Calculated properties

| formula | system | theory | remark | thermochemical threshold Eth(0 K) [eV] |
|---|---|---|---|---|
| dissociation of an isolated SnHI molecule into SnI and H⁻ upon capture of a free electron | - | ωB97M-V//ωB97X-D3(BJ) | not checked against measurements | 1.70 |
| the gas-phase dissociative electron attachment e⁻ + Al(SiMe3)Cl2 → AlCl2 + SiMe3⁻ | - | B2GP-PLYP-D3(BJ)//ωB97X-D3(BJ) | not checked against measurements | 2.29 |
| gas-phase dissociative ionization e⁻ + PH2(OEt) → PH(OEt) + H⁺ + 2 e⁻ | - | ωB97M-V//ωB97X-D3(BJ) | not checked against measurements | 16.77 |
| gas-phase dissociative electron attachment e⁻ + AlMe2(CH2Ph) → AlMe2 + CH2Ph⁻ | - | ωB97M-V//ωB97X-D3(BJ) | not checked against measurements | 2.27 |
| dissociation of an isolated TeO₃ molecule into TeO₂ and O⁻ upon capture of a free electron | - | r2SCAN-D4//ωB97X-D3(BJ) | not checked against measurements | 0.51 |
| BCl + O⁺ + 2e⁻ channel in the electron ionization of gas-phase BOCl | - | r2SCAN-D4//ωB97X-D3(BJ) | not checked against measurements | 22.08 |
| gas-phase dissociative ionization e⁻ + 2-C5F8 → CF3CCCF2⁺ + CF3 + 2 e⁻ | parent molecule: octafluoro-2-pentyne | ωB97M-V//ωB97X-D3(BJ) | - | 12.19 |
| gas-phase dissociative electron attachment e⁻ + Nb(NtBu)(OH)2 → Nb(NtBu)(OH)⁻ + OH | - | PBE0-D3(BJ)//ωB97X-D3(BJ) | not checked against measurements; a ground state's spin is unsure | 4.34 |
| gas-phase EI fragmentation of Fe(allyl) giving Fe⁺ + allyl• + 2e⁻ | - | B2GP-PLYP-D3(BJ)//ωB97X-D3(BJ) | not checked against measurements; a ground state's spin is unsure | 8.91 |
| reaction P(OH)₃(g) + e⁻ → P(OH)₂(g) + OH⁻(g) | - | CCSD(T)//ωB97X-D3(BJ) | not checked against measurements | 2.74 |
| gas-phase dissociative electron attachment e⁻ + ZnMe(NSi2H6) → ZnMe⁻ + NSi2H6 | - | r2SCAN-D4//ωB97X-D3(BJ) | not checked against measurements | 3.14 |
| gas-phase EI fragmentation HfFCl + e⁻ → [HfCl]⁺ + F + 2e⁻ | - | r2SCAN-D4//ωB97X-D3(BJ) | not checked against measurements | 13.81 |
| dipolar dissociation (DD) channel e⁻ + TaCl₂Br₂ → Br⁻ + [TaCl₂Br]⁺ + e⁻ (gas phase) | - | CCSD(T)//ωB97X-D3(BJ) | not checked against measurements | 7.86 |
| the gas-phase ion-pair formation e⁻ + ZrF4(NCMe) → ZrF4⁻ + MeCN⁺ + e⁻ | NCMe: acetonitrile | B2GP-PLYP-D3(BJ)//ωB97X-D3(BJ) | not checked against measurements | 12.32 |
| the gas-phase dissociative electron attachment e⁻ + CF3O → COF2 + F⁻ | parent molecule: trifluoromethoxy radical | B2GP-PLYP-D3(BJ)//ωB97X-D3(BJ) | not checked against measurements | -2.41 |
| the gas-phase dissociative electron attachment e⁻ + C2F5CN → CF2CF2CN + F⁻ | parent molecule: pentafluoropropionitrile | B2GP-PLYP-D3(BJ)//ωB97X-D3(BJ) | not checked against measurements | 1.85 |
| gas-phase ion-pair formation e⁻ + MoO2(OEt) → MoO(OEt)⁺ + O⁻ + e⁻ | - | B2GP-PLYP-D3(BJ)//ωB97X-D3(BJ) | not checked against measurements | 12.66 |
| gas-phase dissociative ionization e⁻ + YCl3(SMe2) → YCl2(SMe2) + Cl⁺ + 2 e⁻ | - | PBE0-D3(BJ)//ωB97X-D3(BJ) | not checked against measurements | 18.64 |
| gas-phase dissociative ionization e⁻ + SnH2(NMe2)2 → SnH2(NMe2)⁺ + NMe2 + 2 e⁻ | - | r2SCAN-D4//ωB97X-D3(BJ) | not checked against measurements | 8.85 |
| gas-phase ion-pair formation e⁻ + GaMe2(nPr) → GaMe2⁺ + nPr⁻ + e⁻ | - | ωB97M-V//ωB97X-D3(BJ) | not checked against measurements | 9.01 |
| GaClI + I⁺ + 2e⁻ channel in the electron ionization of gas-phase GaClI₂ | - | B2GP-PLYP-D3(BJ)//ωB97X-D3(BJ) | not checked against measurements | 13.14 |
| gas-phase EI fragmentation WHCl₄ + e⁻ → [WCl₄]⁺ + H + 2e⁻ | - | PBE0-D3(BJ)//ωB97X-D3(BJ) | not checked against measurements | 9.93 |
| the gas-phase dissociative electron attachment e⁻ + RuCl2(NH2) → RuCl(NH2)⁻ + Cl | - | r2SCAN-D4//ωB97X-D3(BJ) | not checked against measurements | 1.57 |
| the gas-phase dissociative electron attachment e⁻ + HfCl3(OH) → HfCl2(OH)⁻ + Cl | - | CCSD(T)//ωB97X-D3(BJ) | not checked against measurements | 4.08 |
| Ru(CO)₃ + Cl⁺ + 2e⁻ channel in the electron ionization of gas-phase RuCl(CO)₃ | - | B2GP-PLYP-D3(BJ)//ωB97X-D3(BJ) | not checked against measurements | 16.12 |
| gas-phase EI fragmentation HCO + e⁻ → [CH]⁺ + O + 2e⁻ | - | ωB97M-V//ωB97X-D3(BJ) | not checked against measurements | 18.95 |
| dissociation of an isolated InClI molecule into InCl and I⁻ upon capture of a free electron | - | CCSD(T)//ωB97X-D3(BJ) | not checked against measurements | -2.21 |
| gas-phase ion-pair formation e⁻ + Mg(NHMe)2 → Mg(NHMe)⁻ + NHMe⁺ (rearranged) + e⁻ | - | B2GP-PLYP-D3(BJ)//ωB97X-D3(BJ) | not checked against measurements | 8.11 |
| dissociative ionization of gaseous C₂H₃F by electron impact to give CHF + CH₂⁺ + 2 e⁻ | parent molecule: fluoroethylene | CCSD(T)//ωB97X-D3(BJ) | - | 17.23 |
| dissociative ionization of gaseous InH₂(OH₂) by electron impact to give InH₂ + H₂O⁺ + 2 e⁻ | - | CCSD(T)//ωB97X-D3(BJ) | not checked against measurements | 12.89 |
| gas-phase EI fragmentation AlCl(NH₂) + e⁻ → [Al(NH₂)]⁺ + Cl + 2e⁻ | - | PBE0-D3(BJ)//ωB97X-D3(BJ) | not checked against measurements | 11.76 |
| the gas-phase dissociative ionization e⁻ + AlH2(iBu) → AlH(iBu) + H⁺ + 2 e⁻ | - | ωB97M-V//ωB97X-D3(BJ) | not checked against measurements | 17.11 |